splitting of surface-bound SiH₃OC(CH₃)(CHC(CH₃)(O)) into surface-bound acac and SiH₃ fragments on the RuSi(110) slab (structure type CsCl) terminated by Ru and Si, acac: acetylacetonate by r2SCAN+rVV10//rev-vdW-DF2 (remark: not checked against measurements; a lower, chelated state may have been missed) → reaction energy with each species adsorbed separately 0.25 eV
surface dissociation of HI* to H* + I* on Rh(111) precovered by iodine (6.0 atoms nm⁻²), 1.01 nm² cell by rev-vdW-DF2 (remark: not checked against measurements) → reaction energy with each species adsorbed separately -0.92 eV
H transfer from adsorbed SiHF₃ to the Ni/Si-terminated NiSi(010) surface (unit cell with b < a < c) to give SiF₃* and H* by rev-vdW-DF2 (remark: not checked against measurements) → reaction energy with each species adsorbed separately -0.66 eV
reaction NH₃* + I* → NH₂* + HI* on the Mo(110) surface by optB88-vdW//rev-vdW-DF2 (remark: not checked against measurements) → reaction energy with each species adsorbed separately 1.62 eV
CHCCHC(ads) → CHCCH(ads) + C(ads) on Ir(111) by RPBE//rev-vdW-DF2 (remark: not checked against measurements) → reaction energy with each species adsorbed separately 0.17 eV
non-crystalline InGaZnO₄ with 6.9 surface OH per nm², reaction O-H* + O-SiHCl2* → (O)2SiHCl* + HCl (later ligand exchange; following O-H* + SiHCl3 → O-SiHCl2* + HCl; the grafted Si is bonded to one O of the surface), 1.16 nm² cell by HSE06-D3(BJ)//r2SCAN+rVV10 (remark: not checked against measurements; may be largely strain; one patch of a glass that a learned potential made) → energy change of reaction, final state = separated products 0.25 eV, ΔE_rxn (adsorbed products, before desorption) -0.23 eV, energy needed to release the adsorbed product into the gas phase 0.48 eV
fragmentation of adsorbed WCl₅ into adsorbed WCl₄ and one chlorine adatom on the Si-terminated (112) face of tetragonal WSi₂ with silicon predeposited at an areal density of 14.5 atoms/nm², 1.24 nm² cell by optB88-vdW//rev-vdW-DF2 (remark: this method puts whole depositions too far uphill; the surface itself rearranges; an adsorbed state may be short-lived; the search may have missed a lower arrangement of the layer) → reaction energy with each species adsorbed separately -1.08 eV
reaction Sc(CH₃)I₂* + H* → ScI₂* + CH₄* on the Al/Sc-terminated Al₃Sc(111) surface by rev-vdW-DF2 (remark: this method puts whole depositions too far uphill) → reaction energy with each species adsorbed separately 0.15 eV
borophosphosilicate glass with three B and two P to 14 Si (modelled as Si28B6P4O75), reaction P-O + H2 → P-H + H-O of one molecule with one P-O bond, at one 1.56 Å bond picked for a low transition state, with the attacked P bonded to 4 O, and the leaving O to 1 P and 1 Si at an angle of 152° to the bond by r2SCAN+rVV10 (remark: this method missed its lab check on reaction energies; the glass is a bond-switching model; other bonds change too) → reaction energy relative to the gas-phase molecule and the pristine glass (negative = exothermic) 0.50 eV
the reaction Si3H8* + I* → SiH3SiH2SiH2* + HI* on Si-terminated Mo3Si(110) by optB88-vdW//rev-vdW-DF2 (remark: not checked against measurements; an adsorbate has partly split) → reaction energy with each species adsorbed separately 0.99 eV
amorphous Si₃N₄ with surface densities of 4.3 NH₂ and 4.3 NH per nm², reaction N-H* + Ru(EtCp)2 → N-Ru(EtCp)* + EtCpH (Ru(EtCp)2 = bis(ethylcyclopentadienyl)ruthenium) at a full inhibitor layer of methanesulfonic acid (bound by MeSO3H + NH2* → CH3SO3* + NH3; 3.4 per nm²), less one molecule per cell,, 1.16 nm² cell by optB88-vdW//r2SCAN+rVV10 (remark: not checked against measurements; its edge-sharing tetrahedra may be unusually reactive; one patch of a glass that a learned potential made; the slab has a lower form) → reaction energy from the separated reactants to the adsorbed products 0.79 eV
non-crystalline SiO₂ with 4.1 surface OH groups per square nanometer, reaction [C4H7O2]* + HfCp(NMe2)3 → NMe2* + [C4H7O2]Hf(C5H5)(NMe2)2 (HfCp(NMe2)3 = (cyclopentadienyl)tris(dimethylamido)hafnium) at a full inhibitor layer of butanoic acid (bound by nPrCOOH + OH* → C4H7O2* + H2O; 3.4 per nm²), less one molecule per cell,, 1.45 nm² cell by HSE06-D3(BJ)//r2SCAN+rVV10 (remark: not checked against measurements; one patch of a glass that a learned potential made; the by-product is still bonded; the slab has a lower form) → ΔE (separated reactants → intermediate with by-product still attached) 0.39 eV